{"formula": "Sn2GeC", "sg": "P-4m2", "xc": "DFT-PBEsol", "remark": "doubtful", "density of states within about 0.2 eV of the Fermi level [states/eV per atom]": 0.181}